DFT results

optB88-vdW run on La2RhSi3 [P6/mmm], Ge at the Si position (Ge_Si), 1 of 12 replaced (remark: doubtful: it includes the strain energy of another functional's geometry) finished: substitutional energy = 0.13 eV
r2SCAN run on Pt2Ni5 [I4/mmm], (101) facet, 7.9 Å thin film finished: DOS within ~0.2 eV of EF = 0.997 states/eV per atom, spin polarization P close to the Fermi level = -57.54 %, largest local magnetic moment (spin contribution) = 1.031 Bohr magnetons
PBEsol run on Hf5C3Sn2 [C2/m], P at the C position (P_C) (site 2 of 2), 1 of 9 replaced finished: DOS within ~0.4 eV of EF = 0.312 states/eV per atom
PBEsol run on Zr6N5O [C2/m] finished: DOS within ~0.4 eV of EF = 0.349 states/eV per atom
HSE06 run on Rh4Ni [I4/mmm], (001) surface, 18.2 Å film finished: theoretical energy band gap = 0.00 eV
BLYP run on TiFeAs [P-62m] finished: DOS within ~0.4 eV of EF = 0.841 states/eV per atom
HISS run on SrVP2O8 [C2/m], neutral Sr vacancy, 48-atom cell (remark: doubtful) finished: theoretical maximum gap around the Fermi energy = 2.107 eV
SG4 run on gallium monoxide [Imm2], (110) facet, 8.6 Å thin film (remark: doubtful: it includes the strain energy of another functional's geometry) finished: specific surface energy = 1.90 J m-2
r2SCAN+D3(BJ) run on Hf2TaSSe5 [Cm], sheet, 1 layer finished: E_form = -1.28 eV atom⁻¹
r2SCAN run on La3RhAu [Cmcm], (110) facet, 11.7 Å thin film finished: work function Φ = 2.82 eV
HSE06 run on PtNiAl2 [I-4m2] finished: DOS within ~0.4 eV of EF = 0.180 states/eV per atom
HSE06 run on Mn2CuAs2O8 [P-1], (001) facet, 6.2 Å thin film finished: theoretical energy band gap = 2.89 eV
PBEsol run on Sr6N2OF3 [C2/m] finished: unit cell dimension a = 6.421 Å, length of lattice vector b = 11.14 Å, cell parameter along the c axis = 6.458 Å, D_calc = 4.772 g/cm3, average distance from each atom to its closest neighbor = 2.571 Å, interaxial angle β in the conventional cell = 109.3 °
r2SCAN run on silver antimony sulfide [P-1], Mn at the Ag position (Mn_Ag) (2-fold site), 1 of 8 replaced finished: unit cell dimension a = 4.671 Å, length of lattice vector b = 6.831 Å, cell parameter along the c axis = 13.21 Å, avg. dopant–NN distance (2 neighbors) = 2.389 Å, change in average atomic volume = 0.012 %
r2SCAN+SOC run on MgAg3In3 [R-3], (10-11) facet, 12.7 Å thin film finished: DOS within ~0.2 eV of EF = 0.349 states/eV per atom
r2SCAN run on Nb2Al3 [C2/m], (001) surface, 14.3 Å film finished: average distance from each atom to its closest neighbor = 2.691 Å, distance between the top and bottom atomic planes of the slab = 12.85 Å, minimum interatomic distance = 2.590 Å
OFR2 run on Pd5Zn6 [C2/m], Pt at the Pd position (Pt_Pd) (site 3 of 3), 1 of 15 replaced finished: DOS within ~0.4 eV of EF = 0.306 states/eV per atom
HSE06 run on AuZn [P2_13], (001) facet, 5.0 Å thin film finished: work function Φ = 4.59 eV
HSE06 run on MgSc2Au2 [P4/mbm], (100) facet, 19.1 Å thin film (remark: doubtful: it includes the strain energy of another functional's geometry) finished: specific surface energy = 1.50 J m-2
HSEsol run on Ba4IrCuZn2 [P-6m2], (11-20) facet, 8.9 Å thin film finished: theoretical energy band gap = 0.00 eV
HSE06 run on ordered Mg0.25Zn0.75O, slab model of the (100) surface, roughly 11 angstroms thick finished: conduction band minimum below the vacuum level = 2.86 eV
r2SCAN+D3(BJ) run on delafossite ScCuO2 [R-3m], Sr at the Sc position (Sr_Sc), 1 of 7 replaced finished: substitutional energy = 3.67 eV
r2SCAN run on LiH2SeI [Pmma], neutral H vacancy defect (Vac_H), 40-atom cell, chemical potentials of the pure elements finished: ΔEf = 1.01 eV
HSEsol run on InAsS3, P at the As position (P_As) in a sheet, 1 of 4 replaced finished: E_vac − E_VBM = 6.03 eV